Compound & Symmetry & Functional & Strongest infrared line [cm-1] & Strongest infrared line's intensity [km/mol] & Total infrared intensity [km/mol] & Highest polar longitudinal frequency [cm-1] & observed \\
\hline
TiSnO4 & I41md & r²SCAN & 335 & 2493 & 9288 & 771 & - \\
tetragonal Mg$_3$CaSiN$_4$ & I4$_1$/a & r²SCAN & 795 & 1013 & 8555 & 905 & - \\
hexagonal Sc$_2$Ba$_3$TeO$_9$ & P6$_3$mc & r²SCAN & 578 & 2700 & 13153 & 804 & - \\
monoclinic PtCu$_4$O$_5$ & P2/m & r2SCAN and HSE06 & 562 & 1083 & 3585 & 654 & - \\
tetragonal SnZnAg$_2$S$_4$ & I-4 & r²SCAN & 272 & 607 & 1943 & 362 & - \\
orthorhombic Fe$_2$CsSe$_3$ & Cmcm & r2SCAN+rVV10 and HSE06 & 249 & 330 & 561 & 313 & - \\
orthorhombic GaMg$_2$PN$_4$ & Pmn2$_1$ & r²SCAN & 783 & 1414 & 7828 & 1021 & - \\
half-Heusler RhHfAs & - & r²SCAN & 211 & 644 & 716 & 240 & - \\
trigonal In$_2$TeO$_6$ & P321 & r²SCAN & 457 & 904 & 6151 & 757 & - \\
rock-salt NaCl & Fm-3m & r²SCAN & 174 & 244 & 244 & 262 & zone-centre LO phonon = 264 cm⁻¹ (rock-salt, single crystal, from assignment of second-order Raman spectra) \\
monoclinic AlTaP$_2$O$_{12}$S & Cc & r²SCAN & 873 & 2830 & 19385 & 1362 & - \\
Ba8CaB6N12 & Pm-3m & r²SCAN & 1615 & 9634 & 24617 & 1739 & - \\